Calculated properties

- ZrPd$_{3}$Si$_{5}$ (No. 44): r2SCAN density of states within about 0.2 eV of the Fermi level 0.320 states/eV per atom
- Sc$_{6}$In$_{2}$N (No. 225), +1.5% isotropic strain within the (111) plane: r²SCAN-L density of states within about 0.2 eV of the Fermi level 1.043 states/eV per atom, energy relative to the unstrained cell 4.335 meV/atom, mean in-plane stress, positive in tension 2.633 GPa
- Ti$_{4}$N$_{3}$ (No. 139): LDA density of states within about 0.2 eV of the Fermi level 0.561 states/eV per atom
- SrMoNO$_{2}$ (No. 123): HSE06 density of states within about 0.2 eV of the Fermi level 0.162 states/eV per atom
- VSn$_{2}$ (No. 181): vdW-DF-cx density of states within about 0.2 eV of the Fermi level 0.733 states/eV per atom, spin polarisation near the Fermi level 28.62 %, largest spin moment on one atom 0.478 μB
- CoPt$_{2}$Fe (No. 123): WC density of states within about 0.2 eV of the Fermi level 0.917 states/eV per atom, mean Fermi velocity 3.603 10⁵ m/s, spin polarisation near the Fermi level -56.56 %, largest spin moment on one atom 2.830 μB, orbital moment of the most magnetic element 0.090 μB
- Fe$_{3}$CoPt$_{2}$Ni$_{2}$ (No. 47): r2SCAN density of states within about 0.2 eV of the Fermi level 0.528 states/eV per atom, spin polarisation near the Fermi level -43.98 %, largest spin moment on one atom 3.103 μB
- InCuGa$_{2}$Te$_{4}$ (No. 121): LDA density of states within about 0.2 eV of the Fermi level 0.561 states/eV per atom
- RuAu$_{2}$O$_{5}$ (No. 107), in the unit cell of RuCu$_{2}$O$_{5}$: r²SCAN-L density of states within about 0.2 eV of the Fermi level 0.446 states/eV per atom
- Au$_{2}$Ag$_{2}$In (No. 15): r²SCAN+SOC density of states within about 0.2 eV of the Fermi level 0.308 states/eV per atom
- CuIn5 (P4/mmm), -1.5% biaxial strain in the (100) plane: LDA density of states within about 0.2 eV of the Fermi level 0.428 states/eV per atom, energy relative to the unstrained cell 2.100 meV/atom, mean in-plane stress, positive in tension -0.815 GPa
- Ca$_{2}$Au$_{5}$Al$_{2}$ (No. 123), +1% isotropic strain within the (100) plane: PBEsol+D3(BJ) (remark: doubtful) density of states within about 0.2 eV of the Fermi level 0.430 states/eV per atom
- In$_{2}$Cu$_{3}$SnSb$_{3}$ (No. 8), +3% strain applied along the [010] axis: TASK (remark: doubtful) density of states within about 0.2 eV of the Fermi level 0.399 states/eV per atom
- CaPtGe$_{2}$ (No. 166), in the unit cell of BaPtGe$_{2}$: HSE06 density of states within about 0.2 eV of the Fermi level 0.255 states/eV per atom, mean Fermi velocity 8.879 10⁵ m/s
- Hf$_{4}$Si$_{2}$CN (No. 164): r2SCAN density of states within about 0.2 eV of the Fermi level 0.331 states/eV per atom, shear modulus (Hill average) 111.3 GPa, Young's modulus (Hill average) 276.8 GPa, elastic constant C11 292.0 GPa, elastic constant C12 95.43 GPa, elastic constant C13 131.0 GPa
- NbIr (P4/mmm), +2% uniaxial strain along [001]: SCAN density of states within about 0.2 eV of the Fermi level 0.807 states/eV per atom, mean Fermi velocity 6.358 10⁵ m/s
- MnPt$_{7}$ (No. 139), +1.5% strain applied along the [110] axis: PBEsol density of states within about 0.2 eV of the Fermi level 1.140 states/eV per atom, spin polarisation near the Fermi level 23.27 %, largest spin moment on one atom 3.641 μB, energy relative to the unstrained cell 2.428 meV/atom, uniaxial stress, positive in tension 3.471 GPa
- Au$_{4}$AgGa (No. 65), in the unit cell of Au$_{4}$CuGa: PBEsol density of states within about 0.2 eV of the Fermi level 0.320 states/eV per atom
- Ba$_{2}$Rh$_{2}$Zn (No. 71): PBEsol density of states within about 0.2 eV of the Fermi level 0.369 states/eV per atom, energy relative to the R-3m structure 4.88 meV/atom
- ZrIr$_{2}$Co (No. 123): WC (remark: doubtful: the average over energy may be far from the value at the Fermi level itself, and can even change the other way) density of states within about 0.2 eV of the Fermi level 0.950 states/eV per atom
- WCoPt$_{6}$ (No. 69), in the unit cell of WCoNi$_{6}$: r2SCAN density of states within about 0.2 eV of the Fermi level 0.734 states/eV per atom
- V$_{2}$MnRu$_{3}$ (No. 123): r2SCAN (remark: not the ground state) density of states within about 0.2 eV of the Fermi level 0.537 states/eV per atom, spin polarisation near the Fermi level 47.57 %, largest spin moment on one atom 3.845 μB
- FePt$_{2}$Ni (No. 123): rMS-RPBEl density of states within about 0.2 eV of the Fermi level 0.659 states/eV per atom, mean Fermi velocity 4.139 10⁵ m/s, spin polarisation near the Fermi level -55.08 %, largest spin moment on one atom 3.347 μB
- TiMnTe$_{4}$ (No. 164): rev-vdW-DF2 density of states within about 0.2 eV of the Fermi level 0.608 states/eV per atom, spin polarisation near the Fermi level -24.06 %, largest spin moment on one atom 2.776 μB, magnetocrystalline anisotropy (positive for an easy axis) 0.313 meV/atom, magnetocrystalline anisotropy per volume (positive for an easy axis) 1.950 MJ/m³, orbital moment of the most magnetic element 0.072 μB
- Tl2AgSb (Amm2), at 0.5 GPa: mBEEF density of states within about 0.2 eV of the Fermi level 0.316 states/eV per atom, mean Fermi velocity 7.987 10⁵ m/s
- BaMgAgGa (R3m), at 6 GPa: r²SCAN+D3(BJ) density of states within about 0.2 eV of the Fermi level 0.535 states/eV per atom, mean Fermi velocity 3.685 10⁵ m/s
- CaF2-type FeSi$_{2}$: optB88-vdW density of states within about 0.2 eV of the Fermi level 0.870 states/eV per atom, mean Fermi velocity 4.098 10⁵ m/s
- TaNiGa$_{2}$ (No. 123): AM05 density of states within about 0.2 eV of the Fermi level 0.510 states/eV per atom
- CuInSn (P4mm), at 4 GPa: WC density of states within about 0.2 eV of the Fermi level 0.397 states/eV per atom
- Ca2Co3Cd (R-3m), spins 120° order: PBEsol density of states within about 0.2 eV of the Fermi level 1.241 states/eV per atom, largest spin moment on one atom 0.833 μB, energy relative to the parallel start 134.9 meV per Co atom
- RhCo$_{6}$ (No. 12): PBEsol density of states within about 0.2 eV of the Fermi level 1.251 states/eV per atom, spin polarisation near the Fermi level -50.01 %, largest spin moment on one atom 1.682 μB
- GdMnRuGe2 (I-4m2), +3% biaxial strain in the (001) plane: r2SCAN density of states within about 0.2 eV of the Fermi level 0.297 states/eV per atom, spin polarisation near the Fermi level -34.48 %, largest spin moment on one atom 6.883 μB